Crystal  Case  Functional  Remark  Fermi-referenced F 1s XPS binding energy calibrated to a single measured peak [eV]
O-covered Mo(110) (0.50 ML, threefold sites, 2×1)  F atom (bonded to C; one of 6 alike) of intact adsorbed hexafluoroacetylacetone (enol), coverage 0.89 per nm²  PBEsol ΔSCF on r2SCAN+rVV10 geometries  its lab check passed, but had no case like this; at best metastable, as a reacted form is lower  687.40